First-principles data

crystal & symmetry & case & functional & remark & result \\
\hline
PbC$_2$N$_2$S$_2$ & C2/c, monoclinic & neutral N$_{\mathrm{i}}$, 28-atom cell & HISS & - & calculated widest gap in the density of states around E$_F$ 2.180 eV; calculated E$_{LUMO}$ − E$_{HOMO}$ 2.180 eV; total spin moment per cell 1 Bohr magnetons; largest single-site spin moment (m$_{max}$) 0.229 Bohr magnetons \\
Ca$_3$Lu$_4$O$_9$ & R3, rhombohedral & neutral Lu$_{\mathrm{i}}$, 32-atom cell & PBE0 & doubtful: the moment doesn't fit the electron count, so bands are partly filled on this k-mesh & calculated widest gap in the density of states around E$_F$ 3.851 eV; calculated E$_{LUMO}$ − E$_{HOMO}$ 0.000 eV; total spin moment per cell 1.5 Bohr magnetons; largest single-site spin moment (m$_{max}$) 0.300 Bohr magnetons \\
MgHf2O5 & Cmc21 & neutral H interstitial, 32-atom cell & HISS & - & calculated widest gap in the density of states around E$_F$ 4.759 eV; calculated E$_{LUMO}$ − E$_{HOMO}$ 1.436 eV; total spin moment per cell 1 Bohr magnetons; largest single-site spin moment (m$_{max}$) 0.098 Bohr magnetons \\
Mg2C & Fm-3m & Se substituting for Mg, 2.5% Se & HSE06 & - & calculated widest gap in the density of states around E$_F$ 1.196 eV; calculated E$_{LUMO}$ − E$_{HOMO}$ 1.196 eV \\